K2N2Cl (C2/m), (010) surface, 10.5 Å film
functional: HSE
electronic DOS in a window of about ±0.2 eV centered on the Fermi energy: 0.431 states/eV per atom

IrMo3Pt2 (100) (P2/m, No. 10), thickness t = 14.6 Å
functional: v2-sregTM
electronic DOS in a window of about ±0.2 eV centered on the Fermi energy: 0.715 states/eV per atom

CMoN2Nb3 (Immm, No. 71)
functional: vdW-DF3-opt2
electronic DOS in a window of about ±0.2 eV centered on the Fermi energy: 0.398 states/eV per atom

Cs2TaI6 (Fm-3m)
functional: OFR2
electronic DOS in a window of about ±0.2 eV centered on the Fermi energy: 1.101 states/eV per atom

Mo8Ti (110) (I4/mmm, No. 139), thickness t = 13.3 Å
functional: vdW-DF3-opt1
remark: doubtful
electronic DOS in a window of about ±0.2 eV centered on the Fermi energy: 0.812 states/eV per atom

TiV3 (001) (Cmcm, No. 63), thickness t = 6.3 Å
functional: HSEsol
electronic DOS in a window of about ±0.2 eV centered on the Fermi energy: 0.764 states/eV per atom

IrTe5 (010) (C2/m, No. 12), thickness t = 6.1 Å
functional: DFT-LDA
electronic DOS in a window of about ±0.2 eV centered on the Fermi energy: 0.572 states/eV per atom

Ba2Cu3O5 (Immm, No. 71)
functional: HISS
electronic DOS in a window of about ±0.2 eV centered on the Fermi energy: 0.199 states/eV per atom

Ta4Rh (I4/m), (110) surface, 15.1 Å film
functional: DFT-LDA
electronic DOS in a window of about ±0.2 eV centered on the Fermi energy: 1.064 states/eV per atom

FePt2Zr5 (010) (Pbam, No. 55), thickness t = 10.3 Å
functional: r²SCAN+rVV10
electronic DOS in a window of about ±0.2 eV centered on the Fermi energy: 0.879 states/eV per atom

CuNbSn (010) (Pnma, No. 62), thickness t = 5.8 Å
functional: GGA-PBEsol
electronic DOS in a window of about ±0.2 eV centered on the Fermi energy: 0.712 states/eV per atom

Ag5Mg4Zn (110) (P4/mmm, No. 123), thickness t = 6.9 Å
functional: vdW-DF-cx
electronic DOS in a window of about ±0.2 eV centered on the Fermi energy: 0.342 states/eV per atom

AuC2SiV4 (P-6m2, No. 187)
functional: HSE
electronic DOS in a window of about ±0.2 eV centered on the Fermi energy: 0.466 states/eV per atom

C3Nb4V2, slab cut parallel to the (10-10) plane, film thickness ca. 9 Å, Miller–Bravais indices {11-20} in the hexagonal parent, Ta substitution at the outermost Nb positions
functional: GGA-PBEsol
electronic DOS in a window of about ±0.2 eV centered on the Fermi energy: 0.642 states/eV per atom
spin polarisation in the vicinity of the Fermi level: 17.85 %
largest atomic spin magnetic moment: 0.314 μ_B

Cu2PrSn2 (100) (P4/nmm, No. 129), thickness t = 4.4 Å
functional: PBEsol+SOC
electronic DOS in a window of about ±0.2 eV centered on the Fermi energy: 1.863 states/eV per atom
largest atomic spin magnetic moment: 2.073 μ_B
largest absolute orbital contribution to an atom's magnetic moment: 1.595 μ_B

In4PtSr (110) (Cmcm, No. 63), thickness t = 13.2 Å
functional: BEEF-vdW
electronic DOS in a window of about ±0.2 eV centered on the Fermi energy: 0.446 states/eV per atom